At the r2SCAN+rVV10 with HSE06 band edges level, P-4m2 HgCdTe2(001) [zincblende (100)] with a P6/mmm vanadium diboride (10-12) overlayer (remark: this method failed a lab check: a barrier's change between two metals on one substrate) shows an electron injection barrier of -0.31 eV and a hole injection barrier of 0.74 eV. According to r2SCAN+rVV10 with HSE06 band edges, P-6m2 TaN(10-10) on P4/nmm LaCuOS(001) (remark: this method failed a lab check: a barrier's change between two metals on one substrate) has an electron injection barrier of 2.37 eV and a hole injection barrier of 0.48 eV. According to r2SCAN+rVV10 with HSE06 band edges, R3m molybdenum disulfide (0001) with a R-3m Ti8C5(0001) overlayer (remark: this method failed a lab check: a barrier's change between two metals on one substrate) has an electron injection barrier of 0.53 eV and a hole injection barrier of 0.88 eV. At the r2SCAN with HSE06 band edges level, a MoIr3/SiGe(110) stack (remark: this method failed its lab check) shows an electron injection barrier of 0.55 eV and a hole injection barrier of 0.49 eV. At the r2SCAN with HSE06 band edges level, a PtIn2/gallium nitride (000-1) stack (remark: this method failed its lab check) shows an electron injection barrier of 1.74 eV and a hole injection barrier of 1.41 eV. According to r2SCAN+rVV10 with HSE06 band edges, Fm-3m strontium telluride (100) with a P6422 tantalum disilicide (10-10) overlayer (remark: this method failed a lab check: a barrier's change between two metals on one substrate) has an electron injection barrier of 0.64 eV and a hole injection barrier of 1.55 eV. At the r2SCAN+rVV10 with HSE06 band edges level, osmium(0001) in contact with berlinite-structured gallium phosphate (01−12) shows an electron injection barrier of 2.95 eV. According to r2SCAN with HSE06 band edges, a diiridium phosphide/6H-SiC(000-1) stack (remark: this method failed its lab check) has an electron injection barrier of 0.93 eV and a hole injection barrier of 1.98 eV. At the r2SCAN+rVV10 with HSE06 band edges level, Pmna PdP2O6(210) with a P-3m1 Sb2Te(0001) overlayer (remark: this method failed a lab check: a barrier's change between two metals on one substrate) shows an electron injection barrier of 2.26 eV and a hole injection barrier of 1.70 eV. According to r2SCAN+rVV10 with HSE06 band edges, nickel(001) in contact with gallium oxide (01−12) (corundum type) has an electron injection barrier of 1.45 eV. In experiments on Ni on Ga2O3, the Schottky barrier for electrons is 1.13 eV (film, XPS). According to r2SCAN+rVV10 with HSE06 band edges, R-3m boron subphosphide (10-11) with an I4/mmm molybdenum disilicide (001) overlayer (remark: this method failed a lab check: a barrier's change between two metals on one substrate) has an electron injection barrier of 1.80 eV and a hole injection barrier of 1.40 eV. At the r2SCAN+rVV10 with HSE06 band edges level, nickel(001) in contact with Ti-terminated tetragonal perovskite-structured lead titanate (100) shows an electron injection barrier of 0.88 eV. At the r2SCAN with HSE06 band edges level, an AuPb3/3C-SiC(100) stack (remark: this method failed its lab check) shows an electron injection barrier of 0.49 eV and a hole injection barrier of 1.73 eV. According to r2SCAN+rVV10 with HSE06 band edges, P63mc cadmium selenide (10-10) with a Fm-3m Co2MnSn(111) overlayer (remark: this method failed a lab check: a barrier's change between two metals on one substrate) has an electron injection barrier of 0.31 eV and a hole injection barrier of 1.15 eV. According to r2SCAN+rVV10 with HSE06 band edges, Tl(0001) on Al2O3(0001) (corundum structure) has an electron injection barrier of 4.89 eV. According to r2SCAN with HSE06 band edges, a ScPt/diamond(110) stack (remark: this method failed its lab check) has an electron injection barrier of 4.35 eV and a hole injection barrier of 0.94 eV. At the r2SCAN+rVV10 with HSE06 band edges level, I4/mmm NbGa3(001) on C2/m As2Te3(001) (remark: this method failed a lab check: a barrier's change between two metals on one substrate) shows an electron injection barrier of -0.02 eV and a hole injection barrier of 0.69 eV. According to r2SCAN with hybrid band edges, the interface between a-Y0.5Zr0.5O1.27N0.32 and gallium nitride (remark: a learned potential made the glass; this method failed a lab check: barrier for electrons) has a conduction-band offset (Y0.5Zr0.5O1.27N0.32 minus GaN) of 1.236 eV. According to r2SCAN+rVV10 with HSE06 band edges, Sn(100) on La2SiO5(−101) (X1 oxyorthosilicate structure) has an electron injection barrier of 2.86 eV. According to r2SCAN+rVV10 with HSE06 band edges, Pm-3m ZrRh3(111) on P63/mmc MoTe2(0001) (remark: this method failed a lab check: a barrier's change between two metals on one substrate) has an electron injection barrier of 0.42 eV and a hole injection barrier of 0.79 eV. According to r2SCAN with hybrid band edges, amorphous Ge0.7Si0.3O2 on Ge7Sn (remark: a learned potential made the glass; this method failed its lab check) has a conduction-band offset (Ge0.7Si0.3O2 minus Ge7Sn) of 2.435 eV and a valence-band offset (Ge7Sn minus Ge0.7Si0.3O2) of 4.993 eV. At the r2SCAN with HSE06 band edges level, a calcium disilicide/6H-SiC(0001) stack (remark: this method failed its lab check) shows an electron injection barrier of 0.75 eV and a hole injection barrier of 2.16 eV. At the r2SCAN with HSE06 band edges level, a platinum silicide/silicon(100) stack, with N segregated at the interface (remark: this method failed its lab check) shows an electron injection barrier of 0.89 eV and a hole injection barrier of 0.22 eV. According to r2SCAN with HSE06 band edges, an Yb3Ge5/gallium arsenide (100) stack (remark: this method failed a lab check: a barrier's change between two contacts on one III–V crystal; this method failed a lab check: a barrier's change between two nitrides or other such compounds on Si or Ge) has an electron injection barrier of 0.21 eV and a hole injection barrier of 1.01 eV. At the r2SCAN with HSE06 band edges level, a lanthanum monosulfide/N-terminated diamond(100) stack (remark: this method failed its lab check) shows an electron injection barrier of 3.46 eV and a hole injection barrier of 1.84 eV. At the r2SCAN with HSE06 band edges level, a ditungsten boride/InAlAs2(001) stack (remark: this method failed its lab check) shows an electron injection barrier of 0.69 eV and a hole injection barrier of 0.67 eV. At the r2SCAN+rVV10 with HSE06 band edges level, rhodium(111) in contact with ilmenite-structured magnesium titanate (10−14) shows an electron injection barrier of 1.43 eV. According to r2SCAN+rVV10 with HSE06 band edges, P63/mmc molybdenum ditelluride (0001) with a P42/mnm iridium oxide (100) overlayer (remark: this method failed a lab check: a barrier's change between two metals on one substrate) has an electron injection barrier of 0.56 eV and a hole injection barrier of 0.65 eV. At the r2SCAN with HSE06 band edges level, a holmium/3C-SiC(110) stack (remark: this method failed its lab check; 4f levels left out) shows an electron injection barrier of 0.73 eV and a hole injection barrier of 1.49 eV. At the r2SCAN+rVV10 with HSE06 band edges level, 4H silicon carbide (0001)A with a P4/nmm CuMnAs(110) overlayer (remark: this method failed a lab check: a barrier's change between two metals on one substrate) shows an electron injection barrier of 1.59 eV and a hole injection barrier of 1.55 eV. According to r2SCAN+rVV10 with HSE06 band edges, F-43m HfPdSn(100) with a Fm-3m niobium nitride (100) overlayer (remark: this method failed a lab check: a barrier's change between two metals on one substrate) has an electron injection barrier of 0.21 eV and a hole injection barrier of 0.38 eV. At the r2SCAN with HSE06 band edges level, AuGa2 on ZnO(000-1) (remark: this method failed its lab check) shows an electron injection barrier of -0.12 eV and a hole injection barrier of 2.62 eV.